Task: estimate the GFN1-xTB (tight binding) result for ordered Al0.25Ga0.75N (Pm-3m, #221).
Answer: atomic volume 10.9 Å3/atom

Task: estimate the PBE+D3(BJ) result for W3VS6Se2 (Imm2, #44).
Answer: calculated density 7.443 g/cm3, mean nearest-neighbour (NN) spacing 2.402 Å, a 3.185 Å, unit-cell parameter b 24.21 Å, c-axis length 5.513 Å and V-site bond length averaged over the 6 nearest neighbours 2.357 Å